Calculated properties

We ran transition-state theory on r²SCAN+rVV10 on tetrakis(ethylmethylamido)hafnium adsorbed on a full inhibitor layer of acetic acid (bound by AcOH + NH2* → C2H3O2* + NH3; 4.3 per nm²), less one molecule per cell, on amorphous Si3N4 with 4.3×10¹⁴ cm⁻² NH2 and 4.3×10¹⁴ cm⁻² NH (1.16 nm² surface unit cell, gas-phase pressure of 10 Pa) (remark: not checked against measurements; crowded by its periodic images; one patch of a glass that a learned potential made; the slab has a lower form; with estimated vibrations) and found that its log10 of the equilibrium fractional coverage of the molecular (non-dissociated) precursor state at 250 °C, ignoring its reactions is -7.1.
When H2 adsorbed on a full inhibitor layer of acetic acid (bound by AcOH + OH* → C2H3O2* + H2O; 3.4 per nm²) on amorphous SiO2 with 4.1 OH/nm² (1.45 nm² surface unit cell, gas-phase pressure of 10 Pa) is calculated with transition-state theory on r²SCAN+rVV10 (remark: this method missed its lab check on layers' densities and losses; one patch of a glass that a learned potential made; the slab has a lower form), the log10 of the equilibrium fractional coverage of the molecular (non-dissociated) precursor state at 250 °C, ignoring its reactions is -7.6.
When HfCl4 adsorbed on a full inhibitor layer of (dimethylamino)trimethylsilane (bound by SiMe3(NMe2) → SiC5H14N* + ½ H2; 1.9 per nm²) on clean Ru(0001) (1.57 nm² surface unit cell, gas-phase pressure of 10 Pa) is calculated with transition-state theory on rev-vdW-DF2//r²SCAN+rVV10 (remark: not checked against measurements; it binds more strongly between the inhibitors; rates may be too high at low temperature; with estimated vibrations), the log10 of the equilibrium fractional coverage of the molecular (non-dissociated) precursor state at 250 °C, ignoring its reactions is -10.1.
When MoCl5 adsorbed on a full inhibitor layer of trimethylamine (bound by NMe3 → C3H8N* + ½ H2; 3.4 per nm²) on clean W(110) (1.48 nm² surface unit cell, gas-phase pressure of 10 Pa) is calculated with transition-state theory on optB88-vdW//r²SCAN+rVV10 (remark: not checked against measurements; with estimated vibrations), the log10 of the equilibrium fractional coverage of the molecular (non-dissociated) precursor state at 400 °C, ignoring its reactions is 0.0.